Q: What does DFT (r2SCAN) give for a neutral Nb monovacancy (V_Nb) (site 1 of 4) in TaNb7N8 (space group Fmm2, No. 42) (32 atoms per supercell)?
A: The DOS within ~0.4 eV of EF is 0.194 states/eV per atom.

Q: What does DFT (r2SCAN) give for a neutral V vacancy in C15 ZrV2 (space group Fd-3m) (24-atom cell) (remark: doubtful)?
A: The DOS within ~0.4 eV of EF is 1.690 states/eV per atom.

Task: estimate the DFT-PBEsol result for PtNiGe2(100) (space group Pmn2_1, No. 31) (film 5.4 angstroms in thickness).
Answer: DOS within ~0.4 eV of EF 0.529 states/eV per atom

Q: What does rSCAN give for ReMoS2Te2 (space group P3m1)?
A: The DOS within ~0.4 eV of EF is 0.401 states/eV per atom.

Q: What does vdW-DF give for LaSnPb2 (space group P4/mmm, No. 123)?
A: The DOS within ~0.4 eV of EF is 0.614 states/eV per atom.

Q: What does LAK give for W7Mo (space group C2/m, No. 12)?
A: The DOS within ~0.4 eV of EF is 0.397 states/eV per atom.

Q: What does DFT-PBE give for BaSrCaReS6 (space group I-4, No. 82) (remark: doubtful: the average over energy may be far from the value at the Fermi level itself, and can even change the other way)?
A: The DOS within ~0.4 eV of EF is 0.502 states/eV per atom.

Q: What does DFT-PBE give for O substituting for C in Ti2CN (space group R-3m) (14.3% O)?
A: The DOS within ~0.4 eV of EF is 0.340 states/eV per atom.

Q: What does DFT-PBE give for an I-on-S substitution (I_S) (next to 3 Re) in SnReS4 (space group P-6m2, No. 187) (site fraction 1/16)?
A: The DOS within ~0.4 eV of EF is 0.450 states/eV per atom.

Q: What does WC give for a sheet of SbVSe4?
A: The DOS within ~0.4 eV of EF is 0.530 states/eV per atom, the spin polarization P close to the Fermi level is 32.34 % and the maximum spin magnetic moment on a single atom is 0.633 μB.

Q: What does DFT (r2SCAN) give for α-Ti2O3 (remark: doubtful)?
A: The DOS within ~0.4 eV of EF is 0.419 states/eV per atom.

Task: estimate the DFT (r2SCAN) result for Ag2Cr3S6Te (space group P-62m, No. 189).
Answer: DOS within ~0.4 eV of EF 0.343 states/eV per atom, spin polarization P close to the Fermi level 77.52 % and maximum spin magnetic moment on a single atom 0.851 μB

Task: estimate the DFT-PBE result for a Ga-on-Si substitution (Ga_Si) (site 1 of 2) in MoSiC2 (space group P3m1, No. 156) (25% Ga-doped).
Answer: DOS within ~0.4 eV of EF 0.446 states/eV per atom

Q: What does DFT-PBEsol give for a Ni-on-Co substitution (Ni_Co) in CoCuSi2 (space group Pmc2_1, No. 26) (site fraction 1/8)?
A: The DOS within ~0.4 eV of EF is 0.316 states/eV per atom.

Q: What does rev-vdW-DF2 give for TaAs (space group P-6m2)?
A: The DOS within ~0.4 eV of EF is 0.169 states/eV per atom.

Task: estimate the DFT (r2SCAN) result for rock-salt ScP (space group Fm-3m, No. 225).
Answer: DOS within ~0.4 eV of EF 0.109 states/eV per atom

Task: estimate the DFT-PBE result for W substituting for Nb in TiNbCo4 (space group F-43m) (1 in 4).
Answer: DOS within ~0.4 eV of EF 1.544 states/eV per atom, spin polarization P close to the Fermi level -10.84 % and maximum spin magnetic moment on a single atom 0.434 μB

Q: What does DFT (r2SCAN) give for a neutral Ta monovacancy (V_Ta) in TaNbC2 (space group P4/mmm, No. 123) (32 atoms per supercell)?
A: The DOS within ~0.4 eV of EF is 0.302 states/eV per atom.

Q: What does TPSS give for face-centered cubic Pd (remark: doubtful)?
A: The DOS within ~0.4 eV of EF is 1.590 states/eV per atom.

Task: estimate the DFT-PBE result for a neutral native C interstitial (C_i) in rock-salt NbC (space group Fm-3m, No. 225) (32 atoms per supercell).
Answer: DOS within ~0.4 eV of EF 0.350 states/eV per atom

Q: What does WC give for TaNb2VO8 (space group P-1)?
A: The DOS within ~0.4 eV of EF is 0.495 states/eV per atom, the spin polarization P close to the Fermi level is 32.12 % and the maximum spin magnetic moment on a single atom is 1.934 μB.

Task: estimate the DFT-PBEsol result for the neutral vacancy (V_Al) (site 2 of 2) in dhcp Al (36 atoms per supercell).
Answer: DOS within ~0.4 eV of EF 0.419 states/eV per atom

Task: estimate the PBE+D3 result for LiAuSn (space group P6_3/mmc, No. 194).
Answer: DOS within ~0.4 eV of EF 0.283 states/eV per atom

Q: What does DFT-PBE give for a neutral In monovacancy (V_In) (11-fold site) in In2Bi (space group P6_3/mmc, No. 194) (36 atoms per supercell)?
A: The DOS within ~0.4 eV of EF is 0.438 states/eV per atom.